| Crystal | Space group | System | Theory | Remark | Result |
|---|---|---|---|---|---|
| Zn2CdS2Se | C222 | under biaxial strain of +1.5% in the (001) plane | Stillinger-Weber (force field) | doubtful: it relaxed to a cell whose proportions differ from the given one's by over 8% | energy relative to the unstrained cell 3.555 meV/atom; mean in-plane stress, positive in tension 1.718 GPa |
| Cs3H2F | Immm | under biaxial strain of -0.75% in the (001) plane | PBEsol+D3(BJ) | - | energy relative to the unstrained cell 0.317 meV/atom; mean in-plane stress, positive in tension -0.262 GPa |
| RhAgCaH6 | F-43m | [001] axis strained uniaxially by -1.5% | LDA | - | energy relative to the unstrained cell 0.514 meV/atom; uniaxial stress, positive in tension -1.247 GPa |
| Sr2Bi2O7 | Imma | +0.5% biaxial strain in the (010) plane | r2SCAN+D4 | - | energy relative to the unstrained cell 0.470 meV/atom; mean in-plane stress, positive in tension 0.994 GPa |
| HgCd4SeTe4 | I-4 | [110] axis strained uniaxially by -2.4% | r2SCAN | - | energy relative to the unstrained cell 1.936 meV/atom; uniaxial stress, positive in tension -0.741 GPa |
| MgAl2O4 spinel | Fd-3m | +1% uniaxial strain along [110] | rigid-ion Morse (force field) | - | energy relative to the unstrained cell 0.631 meV/atom; uniaxial stress, positive in tension 2.135 GPa |
| 2H-zinc sulphide | - | under biaxial strain of +2% in the (10-10) plane | r2SCAN | - | energy relative to the unstrained cell 6.680 meV/atom; mean in-plane stress, positive in tension 2.817 GPa |
| A-lanthana | - | [1-100] axis strained uniaxially by -1.5% | LDA | - | energy relative to the unstrained cell 1.285 meV/atom; uniaxial stress, positive in tension -1.716 GPa |
| hexagonal lithium iodate | - | under biaxial strain of +0.8% in the (0001) plane | PET-OMAD-S+D3(BJ) (machine-learned potential) | - | energy relative to the unstrained cell 0.658 meV/atom; mean in-plane stress, positive in tension 1.099 GPa |
| Li2KRbSe2 | P4mm | under biaxial strain of +1.5% in the (110) plane | MACE-MPA-0 (machine-learned potential) | - | energy relative to the unstrained cell 1.652 meV/atom; mean in-plane stress, positive in tension 0.660 GPa |
| ZnSrC2O6 | R-3 | under biaxial strain of +1.5% in the (10-10) plane | BLYP | - | energy relative to the unstrained cell 1.742 meV/atom; mean in-plane stress, positive in tension 1.556 GPa |
| WSc5YO12 | P1 | +2% (001) biaxial strain, out-of-plane dimension fixed | PBEsol | - | energy relative to the unstrained cell 11.01 meV/atom; mean in-plane stress, positive in tension 7.275 GPa |
| Ga3InTe2Se2 | R3m | under biaxial strain of +0.5% in the (0001) plane | rVV10 | - | energy relative to the unstrained cell 0.342 meV/atom; mean in-plane stress, positive in tension 0.367 GPa |
| FeCeGe3 | I4mm | [001] axis strained uniaxially by +1% | CHGNet 0.3.0 (machine-learned potential) | - | energy relative to the unstrained cell 0.246 meV/atom; uniaxial stress, positive in tension 0.474 GPa |
| Li2AgPS4 | I-42m | shear strain of +4.5% between the [100] and [001] directions | r2SCAN | - | energy relative to the unstrained cell 2.425 meV/atom; shear stress 0.865 GPa |
| ferroelectric lithium tantalate | - | under biaxial strain of +3% in the (0001) plane | PET-OMat-S+D3(BJ) (machine-learned potential) | - | energy relative to the unstrained cell 12.92 meV/atom; mean in-plane stress, positive in tension 6.190 GPa |
| half-Heusler TiPtGe | F-43m | -1.6% biaxial strain in the (001) plane | r2SCAN | - | energy relative to the unstrained cell 5.803 meV/atom; mean in-plane stress, positive in tension -3.202 GPa |
| HgCaCl2 | R-3m | shear strain of +3.38% between the [0001] and [11-20] directions | PET-OMat-S (machine-learned potential) | doubtful: it relaxed to a cell whose proportions differ from the given one's by over 8% | energy relative to the unstrained cell 0.026 meV/atom; shear stress 0.010 GPa |
| Li2ClI | I-42d | +1.5% biaxial strain in the (001) plane | r2SCAN | - | energy relative to the unstrained cell 0.674 meV/atom; mean in-plane stress, positive in tension 0.266 GPa |
| CdCuAgSiSe4 | I-4 | [110] axis strained uniaxially by +1.2% | SevenNet-0 (machine-learned potential) | - | energy relative to the unstrained cell 0.459 meV/atom; uniaxial stress, positive in tension 0.493 GPa |
| In4AsPSb2 | I-4 | +2% uniaxial strain along [001] | LDA | - | energy relative to the unstrained cell 1.584 meV/atom; uniaxial stress, positive in tension 0.914 GPa |
| Zn3Mg2SSe4 | R3m | under biaxial strain of +0.8% in the (10-10) plane | r2SCAN+D3(BJ) | - | energy relative to the unstrained cell 0.969 meV/atom; mean in-plane stress, positive in tension 0.836 GPa |
| Sr4GeTeI2 | P2/m | -1.5% uniaxial strain along [100] | PBEsol+D3(BJ) | - | energy relative to the unstrained cell 1.106 meV/atom; uniaxial stress, positive in tension -0.600 GPa |
| Na2GeN2 | I4/mmm | +0.75% biaxial strain in the (100) plane | r2SCAN | - | energy relative to the unstrained cell 0.716 meV/atom; mean in-plane stress, positive in tension 0.923 GPa |
| Ge3O4 | P21/c | [001] axis strained uniaxially by -0.75% | rVV10 | - | energy relative to the unstrained cell 0.291 meV/atom; uniaxial stress, positive in tension -0.865 GPa |
| SrPdF6 | Fm-3m | +3% biaxial strain in the (001) plane, other dimensions held | r2SCAN | - | energy relative to the unstrained cell 13.78 meV/atom; mean in-plane stress, positive in tension 3.302 GPa |
| Zn2Mg2SeTe3 | R3m | -1% uniaxial strain along [11-20] | AM05 | - | energy relative to the unstrained cell 0.531 meV/atom; uniaxial stress, positive in tension -0.571 GPa |
| CsCl-type potassium hydride | - | under biaxial strain of -2.4% in the (001) plane | PBE0 | - | energy relative to the unstrained cell 3.878 meV/atom; mean in-plane stress, positive in tension -1.400 GPa |
| Hg4CdSeTe4 | R3m | +4.5% (11-20) biaxial strain, out-of-plane dimension fixed | r2SCAN | - | energy relative to the unstrained cell 36.13 meV/atom; mean in-plane stress, positive in tension 3.329 GPa |
| PbZnP2 | I-42d | under biaxial strain of +2% in the (001) plane | r2SCAN+rVV10 | - | energy relative to the unstrained cell 5.564 meV/atom; mean in-plane stress, positive in tension 1.825 GPa |
| chalcopyrite magnesium germanium phosphide | - | under biaxial strain of +2% in the (100) plane | r2SCAN+D3(BJ)-ATM | - | energy relative to the unstrained cell 5.513 meV/atom; mean in-plane stress, positive in tension 1.985 GPa |
| A15 tungsten | - | under biaxial strain of -0.75% in the (001) plane | GFN1-xTB (tight binding) | - | energy relative to the unstrained cell 4.388 meV/atom; mean in-plane stress, positive in tension -5.581 GPa |